{"formula": "one hydrogen atom introduced into the amorphous Ta36Si14N50 structure", "case": "in one cell, at the highest saddle of the easiest endless path, with nearby atoms Si 1.56, Ta 1.81, Ta 1.84 Å away, without zero-point energy", "xc": "RPBE on rescaled r²SCAN geometries", "remark": "not checked against measurements; for H in metallic glasses such barriers are mostly above the measured ones; a learned potential made the glass", "activation energy for permeation per atom relative to H2 gas [eV]": 1.55, "diffusion energy barrier [eV]": 2.12}
{"formula": "one hydrogen atom introduced into the amorphous Ta4N5 structure", "case": "one structural model, bottleneck (highest saddle) of the easiest percolating pathway, distances to Ta: 1.72, 1.80, 2.00 Å, zero-point energy neglected", "xc": "PBEsol on rescaled r²SCAN geometries", "remark": "not checked against measurements; for H in metallic glasses such barriers are mostly above the measured ones; a learned potential made the glass", "activation energy for permeation per atom relative to H2 gas [eV]": 1.13, "diffusion energy barrier [eV]": 1.68}
{"formula": "one fluorine atom introduced into the amorphous Ti42Si8N50 structure", "case": "in one cell, at the highest saddle of the easiest endless path, with nearby atoms Ti 1.97, Ti 2.01, N 2.15, N 2.25 Å away, without zero-point energy", "xc": "RPBE on rescaled r²SCAN geometries", "remark": "not checked against measurements; for H in metallic glasses such barriers are mostly above the measured ones; a learned potential made the glass", "activation energy for permeation per atom relative to F2 gas [eV]": -1.27, "diffusion energy barrier [eV]": 2.78}
{"formula": "one fluorine atom introduced into the amorphous Ta36Si14N50 structure", "case": "in one cell, at the highest saddle of the easiest endless path, with nearby atoms Ta 2.05, Si 2.09, Ta 2.09, N 2.27, N 2.31, Ta 2.55 Å away, without zero-point energy", "xc": "RPBE on rescaled r²SCAN geometries", "remark": "not checked against measurements; for H in metallic glasses such barriers are mostly above the measured ones; a learned potential made the glass", "activation energy for permeation per atom relative to F2 gas [eV]": -0.66, "diffusion energy barrier [eV]": 2.69}
{"formula": "one oxygen atom introduced into the amorphous WN structure", "case": "in one cell, at the highest saddle of the easiest endless path, with nearby atoms W 2.02, W 2.10, W 2.16, W 2.28 Å away, without zero-point energy", "xc": "r2SCAN", "remark": "not checked against measurements; one hop may have a higher saddle; an unconverged hop may be higher; for H in metallic glasses such barriers are mostly above the measured ones; a learned potential made the glass", "activation energy for permeation per atom relative to triplet O2 gas [eV]": -0.03, "diffusion energy barrier [eV]": 2.31}
{"formula": "one oxygen atom introduced into the amorphous Ta75Si25 structure", "case": "one structural model, bottleneck (highest saddle) of the easiest percolating pathway, distances to Ta: 1.95, 2.00, 2.07 Å, zero-point energy neglected", "xc": "r2SCAN", "remark": "not checked against measurements; for H in metallic glasses such barriers are mostly above the measured ones; a learned potential made the glass", "activation energy for permeation per atom relative to triplet O2 gas [eV]": -2.01}
{"formula": "one hydrogen atom introduced into the amorphous Ti35Al15N50 structure", "case": "in one cell, at the highest saddle of the easiest endless path, with nearby atoms N 1.28, Ti 1.88, Ti 1.92, Ti 2.02 Å away, without zero-point energy", "xc": "r2SCAN", "remark": "not checked against measurements; for H in metallic glasses such barriers are mostly above the measured ones; a learned potential made the glass", "activation energy for permeation per atom relative to H2 gas [eV]": 1.63, "diffusion energy barrier [eV]": 2.06}
{"formula": "one hydrogen atom introduced into the amorphous TiN structure", "case": "averaged over cells, excluding ZPE", "xc": "PBEsol on rescaled r²SCAN geometries", "remark": "not checked against measurements; for H in metallic glasses such barriers are mostly above the measured ones; a learned potential made the glass", "activation energy for permeation per atom relative to H2 gas [eV]": 1.01, "diffusion energy barrier [eV]": 1.77}
{"formula": "one hydrogen atom introduced into the amorphous W2N structure", "case": "in one cell, at the highest saddle of the easiest endless path, with nearby atoms W 1.77, W 1.90, W 1.91, W 2.24 Å away, without zero-point energy", "xc": "RPBE on rescaled r²SCAN geometries", "remark": "not checked against measurements; for H in metallic glasses such barriers are mostly above the measured ones; a learned potential made the glass", "activation energy for permeation per atom relative to H2 gas [eV]": 0.81, "diffusion energy barrier [eV]": 0.96}
{"formula": "one oxygen atom introduced into the amorphous Ti37Al27C36 structure", "case": "in one cell, at the highest saddle of the easiest endless path, with nearby atoms Al 1.80, Al 1.87, Ti 1.96, Ti 2.46 Å away, without zero-point energy", "xc": "PBEsol on rescaled r²SCAN geometries", "remark": "not checked against measurements; for H in metallic glasses such barriers are mostly above the measured ones; a learned potential made the glass", "activation energy for permeation per atom relative to triplet O2 gas [eV]": -3.23}
{"formula": "one nitrogen atom introduced into the amorphous Ti42Si8N50 structure", "case": "in one cell, at the highest saddle of the easiest endless path, with nearby atoms N 1.39, Ti 2.02, Ti 2.02, Ti 2.13, Ti 2.17 Å away, without zero-point energy", "xc": "RPBE on rescaled r²SCAN geometries", "remark": "not checked against measurements; exchange with the host's own atoms wasn't searched, and may be easier; for H in metallic glasses such barriers are mostly above the measured ones; a learned potential made the glass", "activation energy for permeation per atom relative to N2 gas [eV]": 1.67}
{"formula": "one nitrogen atom introduced into the amorphous Ta2N structure", "case": "one structural model, bottleneck (highest saddle) of the easiest percolating pathway, distances to Ta: 1.99, 2.13, 2.17 Å, zero-point energy neglected", "xc": "RPBE on rescaled r²SCAN geometries", "remark": "not checked against measurements; exchange with the host's own atoms wasn't searched, and may be easier; for H in metallic glasses such barriers are mostly above the measured ones; a learned potential made the glass", "activation energy for permeation per atom relative to N2 gas [eV]": 0.45, "diffusion energy barrier [eV]": 2.09}
{"formula": "one oxygen atom introduced into the amorphous Al60Ti40 structure", "case": "in one cell, at the highest saddle of the easiest endless path, with nearby atoms Al 1.83, Al 1.86, Ti 1.96, Ti 2.47 Å away, without zero-point energy", "xc": "RPBE on rescaled r²SCAN geometries", "remark": "not checked against measurements; for H in metallic glasses such barriers are mostly above the measured ones; a learned potential made the glass", "activation energy for permeation per atom relative to triplet O2 gas [eV]": -2.66, "diffusion energy barrier [eV]": 1.47}
{"formula": "an extra O atom in amorphous Ru70Ta30", "case": "in one cell, at the highest saddle of the easiest endless path, with nearby atoms Ta 2.00, Ru 2.03, Ru 2.07, Ta 2.55 Å away, without zero-point energy", "xc": "r2SCAN", "remark": "not checked against measurements; for H in metallic glasses such barriers are mostly above the measured ones; a learned potential made the glass", "activation energy for permeation per atom relative to triplet O2 gas [eV]": -0.97, "diffusion energy barrier [eV]": 2.02}
{"formula": "one nitrogen atom introduced into the amorphous W2N structure", "case": "one structural model, bottleneck (highest saddle) of the easiest percolating pathway, distances to W: 1.91, 1.92, 2.00 Å, zero-point energy neglected", "xc": "r2SCAN", "remark": "not checked against measurements; the glass itself settled at a saddle, which makes this unsure; exchange with the host's own atoms wasn't searched, and may be easier; for H in metallic glasses such barriers are mostly above the measured ones; a learned potential made the glass", "activation energy for permeation per atom relative to N2 gas [eV]": 1.92}
{"formula": "an extra O atom in amorphous Ti35Si22N43", "case": "in one cell, at the highest saddle of the easiest endless path, with nearby atoms Si 1.83, Ti 1.94, Ti 2.04, Ti 2.13 Å away, without zero-point energy", "xc": "r2SCAN", "remark": "not checked against measurements; for H in metallic glasses such barriers are mostly above the measured ones; a learned potential made the glass", "activation energy for permeation per atom relative to triplet O2 gas [eV]": -1.89, "diffusion energy barrier [eV]": 2.04}
{"formula": "one chlorine atom introduced into the amorphous Ti35Si22N43 structure", "case": "averaged over cells, excluding ZPE", "xc": "r2SCAN", "remark": "not checked against measurements; the chain of hops may not join up in DFT; for H in metallic glasses such barriers are mostly above the measured ones; a learned potential made the glass", "activation energy for permeation per atom relative to Cl2 gas [eV]": 2.27}
{"formula": "one oxygen atom introduced into the amorphous TiSi structure", "case": "in one cell, at the highest saddle of the easiest endless path, with nearby atoms Si 1.71, Ti 1.95, Ti 2.25, Ti 2.26, Ti 2.47 Å away, without zero-point energy", "xc": "r2SCAN", "remark": "not checked against measurements; for H in metallic glasses such barriers are mostly above the measured ones; a learned potential made the glass", "activation energy for permeation per atom relative to triplet O2 gas [eV]": -1.97, "diffusion energy barrier [eV]": 2.10}
{"formula": "one carbon atom introduced into the amorphous TaN structure", "case": "in one cell, at the highest saddle of the easiest endless path, with nearby atoms N 1.37, Ta 2.04, Ta 2.26, Ta 2.27 Å away, without zero-point energy", "xc": "r2SCAN", "remark": "not checked against measurements; for H in metallic glasses such barriers are mostly above the measured ones; a learned potential made the glass", "activation energy of permeation (per atom, from diamond) [eV]": 3.59, "diffusion energy barrier [eV]": 3.79}
{"formula": "one nitrogen atom introduced into the amorphous WSi2 structure", "case": "in one cell, at the highest saddle of the easiest endless path, with nearby atoms Si 1.75, Si 1.77, W 1.98 Å away, without zero-point energy", "xc": "r2SCAN", "remark": "not checked against measurements; for H in metallic glasses such barriers are mostly above the measured ones; a learned potential made the glass", "activation energy for permeation per atom relative to N2 gas [eV]": 1.53, "diffusion energy barrier [eV]": 2.45}
{"formula": "one chlorine atom introduced into the amorphous Ta4N5 structure", "case": "in one cell, at the highest saddle of the easiest endless path, with nearby atoms Ta 2.36, N 2.38, N 2.43, N 2.52, N 2.52, Ta 2.58, Ta 2.63, Ta 2.99 Å away, without zero-point energy", "xc": "r2SCAN", "remark": "not checked against measurements; for H in metallic glasses such barriers are mostly above the measured ones; a learned potential made the glass", "activation energy for permeation per atom relative to Cl2 gas [eV]": 2.87}
{"formula": "one chlorine atom introduced into the amorphous Ta2N structure", "case": "in one cell, at the highest saddle of the easiest endless path, with nearby atoms Ta 2.33, Ta 2.45, Ta 2.54, N 2.55, N 2.59, Ta 2.77, Ta 2.79 Å away, without zero-point energy", "xc": "PBEsol on rescaled r²SCAN geometries", "remark": "not checked against measurements; a saddle's energy may be too low, if the glass itself settled; an unconverged hop may be higher; for H in metallic glasses such barriers are mostly above the measured ones; a learned potential made the glass", "activation energy for permeation per atom relative to Cl2 gas [eV]": 2.00}
{"formula": "one oxygen atom introduced into the amorphous Ti35Al15N50 structure", "case": "in one cell, at the highest saddle of the easiest endless path, with nearby atoms Ti 1.86, Ti 1.95, N 2.51 Å away, without zero-point energy", "xc": "r2SCAN", "remark": "not checked against measurements; the glass itself settled at a saddle, which makes this unsure; for H in metallic glasses such barriers are mostly above the measured ones; a learned potential made the glass", "activation energy for permeation per atom relative to triplet O2 gas [eV]": -2.02, "diffusion energy barrier [eV]": 3.59}
{"formula": "one hydrogen atom introduced into the amorphous WSi2 structure", "case": "averaged over cells, excluding ZPE", "xc": "PBEsol on rescaled r²SCAN geometries", "remark": "not checked against measurements; a cell of the glass isn't fully settled; the chain of hops may not join up in DFT; for H in metallic glasses such barriers are mostly above the measured ones; a learned potential made the glass", "activation energy for permeation per atom relative to H2 gas [eV]": 0.83, "diffusion energy barrier [eV]": 0.97}